P-4m2 AlInP2(001) [zincblende (100)] on R-3m Ba2NF(10-14) was studied in r2SCAN+rVV10 with HSE06 band edges, where its valence band step from Ba2NF to AlInP2 equals 0.490 eV and its conduction band step from Ba2NF to AlInP2 equals 0.838 eV. Cm ScAl3N4(010) [wurtzite (11-20)] on Cm AlGa3N4(010) [wurtzite (11-20)] was studied in r2SCAN+rVV10 with HSE06 band edges, where its valence band step from AlGa3N4 to ScAl3N4 equals -0.521 eV and its conduction band step from AlGa3N4 to ScAl3N4 equals 0.786 eV. Within r2SCAN+rVV10 with HSE06 band edges, the LaAlO3(110) (Pm-3m)/HfPdSn(110) (F-43m) heterointerface is found to have a valence band step from HfPdSn to LaAlO3 of -3.66 eV and a conduction band step from HfPdSn to LaAlO3 of 0.630 eV. Within r2SCAN+rVV10 with HSE06 band edges, the RbTbS2(10-14) (R-3m)/WSe2(0001) (P6_3/mmc) heterointerface (remark: 4f levels left out) is found to have a valence band step from WSe2 to RbTbS2 of -0.124 eV and a conduction band step from WSe2 to RbTbS2 of 1.59 eV. Within r2SCAN+rVV10 with HSE06 band edges, the CuGaSe2(101) (I-42d)/InP(110) (F-43m) heterointerface is found to have a valence band step from InP to CuGaSe2 of 0.191 eV and a conduction band step from InP to CuGaSe2 of 0.173 eV. Within r2SCAN+rVV10 with HSE06 band edges, the YOF(01-12) (R-3m)/BaNiF6(10-10) (R-3m) heterointerface is found to have a valence band step from BaNiF6 to YOF of 2.63 eV and a conduction band step from BaNiF6 to YOF of 5.31 eV. the InSe(0001) (R3m)/GeTe(100) (Fm-3m) heterointerface, coincidence cell 2 was studied in r2SCAN+rVV10 with HSE06 band edges, where its valence band step from GeTe to InSe equals -1.33 eV and its conduction band step from GeTe to InSe equals -0.484 eV. the AgGaTe2(101) (I-42d)/Mg2Ge(110) (Fm-3m) heterointerface was studied in r2SCAN+rVV10 with HSE06 band edges, where its valence band step from Mg2Ge to AgGaTe2 equals -0.481 eV and its conduction band step from Mg2Ge to AgGaTe2 equals 0.157 eV. the PbZrO3(001) (Pbam)/SnF3(100) (Fm-3m) heterointerface was studied in r2SCAN+rVV10 with HSE06 band edges, where its valence band step from SnF3 to PbZrO3 equals 0.136 eV and its conduction band step from SnF3 to PbZrO3 equals -0.301 eV. the AlF3(10-11) (R-3c)/ZnSnF6(01-12) (R-3) heterointerface was studied in r2SCAN+rVV10 with HSE06 band edges, where its valence band step from ZnSnF6 to AlF3 equals -0.519 eV and its conduction band step from ZnSnF6 to AlF3 equals 3.90 eV. P63mc ZnO(10-10) on P21/c HfO2(10-1) was studied in r2SCAN+rVV10 with HSE06 band edges, where its valence band step from HfO2 to ZnO equals 0.250 eV and its conduction band step from HfO2 to ZnO equals -2.89 eV. When the interface of ZnO with HfO2 is measured, the conduction band offset is 2.29 eV (HfO2's edge is the higher). Within r2SCAN+rVV10 with HSE06 band edges, the MgI2(01-11) (P-3m1)/BaH2(100) (Pnma) heterointerface is found to have a valence band step from BaH2 to MgI2 of -0.612 eV and a conduction band step from BaH2 to MgI2 of -0.357 eV. the TiS3(001) (P2_1/m)/Ag2SO4(111) (Fddd) heterointerface was studied in r2SCAN+rVV10 with HSE06 band edges, where its valence band step from Ag2SO4 to TiS3 equals 0.415 eV and its conduction band step from Ag2SO4 to TiS3 equals -1.66 eV. Within r2SCAN+rVV10 with HSE06 band edges, the LaYO3(110) (Pnma)/MgNb2O6(100) (Pbcn) heterointerface is found to have a valence band step from MgNb2O6 to LaYO3 of 0.837 eV and a conduction band step from MgNb2O6 to LaYO3 of 2.01 eV. Within r2SCAN+rVV10 with HSE06 band edges, P-6m2 InSe(0001) on F-43m BeS(111)B is found to have a valence band step from BeS to InSe of 0.128 eV and a conduction band step from BeS to InSe of -2.85 eV. Within r2SCAN+rVV10 with HSE06 band edges, the SrBi2Ta2O9(100) (Cmc2_1)/VFeSb(100) (F-43m) heterointerface is found to have a valence band step from VFeSb to SrBi2Ta2O9 of -2.48 eV and a conduction band step from VFeSb to SrBi2Ta2O9 of -0.185 eV. Within r2SCAN+rVV10 with HSE06 band edges, the Cu2ZnGeTe4(001) (I-4)/Ba2MgWO6(100) (Fm-3m) heterointerface is found to have a valence band step from Ba2MgWO6 to Cu2ZnGeTe4 of 2.45 eV and a conduction band step from Ba2MgWO6 to Cu2ZnGeTe4 of -1.45 eV. Within r2SCAN+rVV10 with HSE06 band edges, F-43m ZnTe(100) on Fm-3m MnO(100) is found to have a valence band step from MnO to ZnTe of 0.895 eV and a conduction band step from MnO to ZnTe of -0.0808 eV. Within r2SCAN+rVV10 with HSE06 band edges, the La2Si2O7(011) (P2_1/c)/SiGe(110) (F-43m) heterointerface is found to have a valence band step from SiGe to La2Si2O7 of -2.38 eV and a conduction band step from SiGe to La2Si2O7 of 3.56 eV. Ima2 Ca2Ga2O5(010) on R-3c Al2O3(01-12) was studied in r2SCAN+rVV10 with HSE06 band edges, where its valence band step from Al2O3 to Ca2Ga2O5 equals 0.548 eV and its conduction band step from Al2O3 to Ca2Ga2O5 equals -3.64 eV. Within r2SCAN+rVV10 with HSE06 band edges, the AlInAs2(112) (P-4m2) [zincblende (110)]/AlInN2(100) (Pmc2_1) [wurtzite (11-20)] heterointerface is found to have a valence band step from AlInN2 to AlInAs2 of 1.09 eV and a conduction band step from AlInN2 to AlInAs2 of -0.0234 eV. Pnma LaGaO3(001) on Pnnm CaBr2(010), fit 2 was studied in r2SCAN+rVV10 with HSE06 band edges, where its valence band step from CaBr2 to LaGaO3 equals -0.617 eV and its conduction band step from CaBr2 to LaGaO3 equals -0.998 eV. the RbTmO2(10-14) (R-3m)/Si(111) (Fd-3m) heterointerface was studied in r2SCAN+rVV10 with HSE06 band edges (remark: 4f levels left out), where its valence band step from Si to RbTmO2 equals -3.96 eV and its conduction band step from Si to RbTmO2 equals 0.0426 eV. the ScN(100) (Fm-3m)/GaN(10-10) (P6_3mc) heterointerface was studied in r2SCAN+rVV10 with HSE06 band edges, where its valence band step from GaN to ScN equals 1.28 eV and its conduction band step from GaN to ScN equals -0.998 eV.